Calculations on the nearest metal to an H on metal at interstitial H (charge -1) in amorphous InGaZnO4 generated with a cooling rate of 3 K/ps with LAK ΔSCF on r2SCAN geometries (remark: not checked against measurements; a learned potential made the glass; some sites include a lasting rearrangement of the glass; most sites probably have a lower form) yield a scatter (1σ) of the core-level Ga 2p binding-energy shift (over 6 sites where that is Ga) of 0.13 eV.